{"formula": "the reaction NHNH* → 2 NH* on Mo(111)", "xc": "harmonic transition-state theory on r2SCAN+rVV10//rev-vdW-DF2", "remark": "the same calculation in rev-vdW-DF2 missed its lab check on barriers", "log10 of the forward rate constant in s⁻¹ (200 °C)": 10.4, "log10 of the forward rate constant in s⁻¹ (300 °C)": 10.9, "log10 of the forward rate constant in s⁻¹ (400 °C)": 11.2, "log10 of the backward rate constant in s⁻¹ (300 °C, per site at unit coverages)": -8.6, "log10 of the reaction probability per collision from the gas (300 °C)": 0.0}
{"formula": "step in which adsorbed Ru(CH2CHCH2)2 and adsorbed O react to give adsorbed Ru(CH2CHCH2) and adsorbed CH2CHCH2O on Ru(0001)", "xc": "harmonic transition-state theory on optB88-vdW//rev-vdW-DF2", "remark": "the same calculation in rev-vdW-DF2 missed its lab check on barriers; the path may rise further; a lower path, on which other bonds change too, may exist; the barrier may be far too high, as the path may not begin at the reactant's lowest pose; only an estimate, as no saddle converged", "log10 of the forward rate constant in s⁻¹ (200 °C, per site at unit coverages)": -4.7, "log10 of the forward rate constant in s⁻¹ (300 °C, per site at unit coverages)": -1.4, "log10 of the forward rate constant in s⁻¹ (400 °C, per site at unit coverages)": 0.9, "log10 of the backward rate constant in s⁻¹ (300 °C, per site at unit coverages)": 5.2}
{"formula": "hfac* + H2O* → Hhfac* + OH* on Rh(211)", "case": "Hhfac: hexafluoroacetylacetone (enol), hfac: hexafluoroacetylacetonate", "xc": "harmonic transition-state theory on optB88-vdW//rev-vdW-DF2", "remark": "the same calculation in rev-vdW-DF2 missed its lab check on barriers", "log10 of the forward rate constant in s⁻¹ (200 °C, per site at unit coverages)": 8.1, "log10 of the forward rate constant in s⁻¹ (300 °C, per site at unit coverages)": 8.7, "log10 of the forward rate constant in s⁻¹ (400 °C, per site at unit coverages)": 9.0, "log10 of the backward rate constant in s⁻¹ (300 °C, per site at unit coverages)": 7.1}
{"formula": "bond scission of adsorbed CNH2 that gives CNH* and H* on iridium (111)", "xc": "harmonic transition-state theory on RPBE//rev-vdW-DF2", "log10 of the forward rate constant in s⁻¹ (200 °C)": -2.4, "log10 of the forward rate constant in s⁻¹ (300 °C)": 0.1, "log10 of the forward rate constant in s⁻¹ (400 °C)": 1.9, "log10 of the backward rate constant in s⁻¹ (300 °C, per site at unit coverages)": 0.8}